[DFT (PBEsol)] TiNbSi4 in C2/m: softest optical mode frequency at q = 0 (negative if unstable) = 143.7 cm⁻¹
[DFT (PBEsol)] RuCoCu2Al6 in P3m1: softest optical mode frequency at q = 0 (negative if unstable) = 97.65 cm⁻¹